Simulation summary

## ferroelectric LiTaO3 (space group R3c, no. 161), Pd_Li
G₀W₀@r²SCAN + r²SCAN relaxation energies results
remark: less sure for a partly filled d or f shell; a charge may not be stable; the host's gap is unsure; not converged with the cell's size; not checked against measurements
ε(3+/2+) − Ev: 2.38 eV
ε(0/1-) − Ev: 3.87 eV

## tetragonal Zn2SnO4 (zinc orthostannate) (space group P4_122), Er-for-Sn substitution
r²SCAN with HSE06 band edges + a polaron self-interaction correction results
remark: may be too deep; a charge may not be stable; the host's gap may be too narrow; the carriers probably lie mostly on the host's atoms; this method missed its lab check; 4f levels left out
ε(0/1-) − Ev: 0.94 eV
Ec − ε(0/1-): 2.33 eV

## c-BN, Mg_B, total spin moment of 2 μB in the +1 charge state and 1 μB in the 0 charge state
DD-r²SCAN results
ε(1+/0) − Ev: 0.32 eV
Ec − ε(1+/0): 6.35 eV

## HfSiO4 (space group I41/amd), N on O's site, net spin 1 μB at charge +2 and 0 μB at charge +1, in a metastable form at charge +2
HSE06 results
remark: one charge is never the lowest (negative U); the same atoms are lower as another defect; the spin is unsure
ε(2+/1+) − Ev: 0.95 eV
Ec − ε(2+/1+): 6.29 eV

## zincite (ZnO), Au_Zn, most favourable atomic arrangement for each defect charge
DD-r²SCAN results
remark: not checked against measurements
ε(1+/0) − Ev: 1.28 eV
pressure coefficient of the energy separation from the VBM up to the (+1/0) level: -28 meV/GPa
pressure derivative of the (+1/0) level depth below the conduction-band minimum: 43 meV/GPa

## ferroelectric orthorhombic HfO2, Mg_Hf-Y_Hf pair, most favourable atomic arrangement for each defect charge
HSE06 results
remark: the pair may not be bound; its two charges lie on unlike sites or axes; not checked against measurements
ε(1-/3-) − Ev: 1.64 eV
pressure coefficient of the energy separation from the VBM up to the (-1/-3) level: 10 meV/GPa
pressure derivative of the (-1/-3) level depth below the conduction-band minimum: -1 meV/GPa

## Si2CN4 (space group Aea2, no. 41), Cu_i
DD-RSH-CAM results
remark: a lower state may be missing; less sure for a partly filled d or f shell; a charge may not be stable; this method missed its lab check
ε(1+/0) − Ev: 5.21 eV
Ec − ε(1+/0): 2.24 eV
ε(0/1-) − Ev: 5.26 eV
Ec − ε(0/1-): 2.20 eV

## one Tl interstitial in porous carbon-doped oxide (SiCOH) with a methyl-to-Si ratio of 2/3, lowest-energy site per supercell, averaged over supercells
r²SCAN+rVV10 on r²SCAN geometries results
remark: not checked against measurements; the glass is a bond-switching model
ε(1+/0) − Ev: 4.40 eV

## Hf-for-Pt substitution in a freestanding 1T-phase PtSe2 monolayer
r²SCAN+rVV10 + SOC results
remark: such values missed their lab check
ε(1+/0) − Ev: -0.25 eV
Ec − ε(1+/0): 1.64 eV
ε(+1/0) − E_vac: -6.00 eV
ε(0/1-) − Ev: 1.68 eV
Ec − ε(0/1-): -0.29 eV
ε(0/-1) − E_vac: -4.07 eV

## monoclinic Ga2O3, Ca_Ga-Li_i pair, most favourable atomic arrangement for each defect charge
DD-r²SCAN results
remark: not checked against measurements
ε(1+/0) − Ev: 1.26 eV
pressure coefficient of the energy separation from the VBM up to the (+1/0) level: -6 meV/GPa
pressure derivative of the (+1/0) level depth below the conduction-band minimum: 51 meV/GPa

## ordered AlSb0.125As0.875 (space group F-43m, no. 216), Ni_Al, ordered alloy, 16e site, 3 As + 1 Sb neighbours at a mean 2.49 Å
DD-RSH-CAM results
remark: may be too deep; less sure for a partly filled d or f shell; a less sure level; this method missed its lab check
ε(0/1-) − Ev: 0.47 eV
Ec − ε(0/1-): 1.32 eV

## tetragonal perovskite BaTiO3, Ir_Ti
G₀W₀@r²SCAN + r²SCAN relaxation energies results
remark: the perfect host is probably unstable at 0 K; spin-orbit coupling matters here, and is left out; less sure for a partly filled d or f shell; a charge may not be stable; the host's gap is unsure; not converged with the cell's size; not checked against measurements
ε(0/1-) − Ev: 1.63 eV